Calculated properties

Within DFT-r2SCAN, a neutral As interstitial in InGaAsSb (Pmm2) (24-atom cell) is found to have a largest atomic shift in the host crystal of 1.416 Å.

triclinic AgZn3GaS5 (P1) was studied in GAM, where its calculated widest DOS gap near the Fermi level EF equals 2.228 eV and its calculated energy gap between occupied and unoccupied states equals 2.228 eV.

Within r2SCAN+D3(BJ), In4Se5S3 (Cm) (remark: doubtful) is found to have a harmonic mean of the directional hole effective masses of 0.572 mₑ.

Within DFT-r2SCAN, the (001) facet of orthorhombic Y2HfO5 (Cmcm) (10.8 Å film) is found to have an E_vac − E_CBM of 1.0 eV.

The (111) facet of cubic RhIn2 (Fm-3m) (10.9 Å film) was studied in DFT-HSE06, where its calculated band gap equals 0.0 eV.

The (110) facet of tetragonal CaY2Au3 (P4/mmm) (10.1 Å film) was studied in optB88-vdW, where its electronic density of states near the Fermi level (within about 0.2 eV) equals 0.676 states/eV per atom.

Within DFT-r2SCAN, Ni-site Zn (ZnNi) (next to 11 Ni and 1 Si) in tetragonal Ni8Si (I4/mmm) (1 in 24) (remark: doubtful) is found to have a total spin moment per cell of 9.881 μ_B.

A neutral Pb-on-Se antisite (next to 1 Cd and 2 Pb) in PbCdSeTe (P1) (36-atom cell) was studied in DFT-HSE06, where its calculated widest DOS gap near the Fermi level EF equals 0.247 eV and its calculated energy gap between occupied and unoccupied states equals 0.000 eV.

Within optPBE-vdW, cubic NbRu2Li (Fm-3m) is found to have an electronic density of states near the Fermi level (within about 0.4 eV) of 0.794 states/eV per atom.

The (010) facet of monoclinic PtPd5 (C2/m) (4.1 Å film) was studied in DFT-r2SCAN, where its specific surface energy equals 1.8 J m⁻².

Within mTASK, W2Mo (Cmcm) is found to have an electronic density of states near the Fermi level (within about 0.2 eV) of 0.402 states/eV per atom.

tetragonal BaPbCl4 (P4/mmm) was studied in optB88-vdW, where its formation energy per atom equals -2.3 eV atom⁻¹.

Within DFT-HSE06, neutral antisite Se on the S sublattice (SeS) (site 3 of 9) in a sheet of HfSn4S9Se (30-atom cell, from the pure elements) is found to have a formation enthalpy of 0.2 eV.

Within DFT-PBEsol, monoclinic aluminium vanadate (C2/m) is found to have a calculated band gap of 2.3 eV.

Ni substituting for Pd (8-fold site) in Mg3Pd4Al2 (P-3m1) (1 in 16) was studied in N12 (remark: doubtful: it includes the strain energy of another functional's geometry), where its ΔE_sub equals 0.8 eV.

Within DFT-PBEsol, the (010) surface of SrCuMnSe3 (P21/m) (5.9 Å film) is found to have an average nearest-neighbor distance ⟨dNN⟩ of 2.485 Å, a slab thickness between the outermost nuclei of 4.744 Å and a minimum interatomic distance of 2.319 Å.

The (100) facet of tetragonal LaRuGe (P4/nmm) (17.2 Å film) was studied in HISS, where its E_vac − EF equals 3.3 eV.

Within HISS, the (110) facet of tetragonal Sc5MnCu4 (P4/mmm) (6.7 Å film) (remark: doubtful: it includes the strain energy of another functional's geometry) is found to have a specific surface energy of 1.4 J m⁻².

A neutral Co vacancy defect (VCo) in a sheet of CoPtSe4 (36-atom cell) was studied in DFT (LDA), where its electronic density of states near the Fermi level (within about 0.4 eV) equals 0.615 states/eV per atom.

A neutral Ni vacancy defect (VNi) (next to 8 Al, 5 Ni and 1 Ru) in orthorhombic RuCo2Ni3Al6 (Pmm2) (24-atom cell) was studied in DFT-PBEsol, where its electronic density of states near the Fermi level (within about 0.4 eV) equals 0.452 states/eV per atom and its spin polarization around the Fermi energy equals 0.71 %.

A neutral Ni vacancy (site 1 of 3) in MoNi7 (P-6m2) (24-atom cell) was studied in optB86b-vdW, where its electronic density of states near the Fermi level (within about 0.4 eV) equals 1.389 states/eV per atom.

The (11-20) facet of hexagonal TiVC2 (P63/mmc) (7.4 Å film) was studied in WC, where its E_vac − EF equals 3.6 eV.

monoclinic Cd2Al7GeAs8S2 (Cm) (far pair) was studied in DFT-HSE06 (remark: doubtful: the moment doesn't fit the electron count, so bands are partly filled on this k-mesh), where its calculated widest DOS gap near the Fermi level EF equals 0.998 eV, its calculated energy gap between occupied and unoccupied states equals 0.000 eV, its total spin moment per cell equals 1 μ_B and its largest atomic spin magnetic moment equals 0.119 μ_B.

Vanadium-site Ti (Ti_V) (site 3 of 3) in trigonal VWN2 (P3m1) (1 in 12) was studied in r2SCAN+rVV10 (remark: doubtful: it includes the strain energy of another functional's geometry), where its ΔE_sub equals -1.3 eV.

A slab model of the (0001) surface of Co3Pd (about 8 Å thick) was studied in DFT (LDA), where its electronic density of states near the Fermi level (within about 0.2 eV) equals 0.839 states/eV per atom, its spin polarization around the Fermi energy equals -64.45 % and its largest atomic spin magnetic moment equals 1.747 μ_B.

orthorhombic SrZn3 (Pmmn) was studied in OFR2, where its electronic density of states near the Fermi level (within about 0.2 eV) equals 0.423 states/eV per atom.

Within DFT-r2SCAN, In substituting for Ge in CoTl2GeO6 (R3) (1 in 4) is found to have a ΔE_sub of 0.8 eV.

Within BEEF-vdW, a neutral interstitial H atom (H_i) in tetragonal Ag2CuSnTe4 (I-42m) (32-atom cell) is found to have an electronic density of states near the Fermi level (within about 0.4 eV) of 0.380 states/eV per atom.

Within DFT (LDA), the (10-10) facet of trigonal Mo2Zn (P-3m1) (7.7 Å film) is found to have an electronic density of states near the Fermi level (within about 0.2 eV) of 0.910 states/eV per atom.

The (101) facet of tetragonal Nb5Ir4Pd (P4/mmm) (11.2 Å film) was studied in DFT-HSE06, where its electronic density of states near the Fermi level (within about 0.2 eV) equals 0.614 states/eV per atom.

Within DFT (LDA), rhombohedral Co3Sn4 (R-3m) (remark: doubtful: it includes the strain energy of another functional's geometry) is found to have a formation energy per atom of -0.1 eV atom⁻¹.

A substitutional Fe impurity (FeAu) in body-centered cubic gold (1 in 32) was studied in DFT-r2SCAN, where its lattice constant a equals 3.271 Å, its doped-site bond distance d_avg, averaged over the 8 nearest neighbours equals 2.751 Å and its relative change in mean atomic volume equals -0.716 %.